DFT results

crystal	system	functional	remark	reaction energy to the adsorbed products, relative to the separated reactants [eV]
bare Ru(0001)	reaction Hf(NEtMe)4 → Hf(NEtMe)3* + NEtMe* (Hf(NEtMe)4 = tetrakis(ethylmethylamido)hafnium) at a full inhibitor layer of (dimethylamino)trimethylsilane (bound by SiMe3(NMe2) → SiC5H14N* + ½ H2; 1.9 per nm²), 1.57 nm² cell	r²SCAN+rVV10	not checked against measurements; the inhibitors move aside, over an unknown barrier	0.93
Mo (110), bare	reaction HfCp(NMe2)3 → Hf(NMe2)3* + C5H5* (HfCp(NMe2)3 = (cyclopentadienyl)tris(dimethylamido)hafnium), 1.12 nm² supercell	optB88-vdW//r²SCAN+rVV10	not checked against measurements	-3.35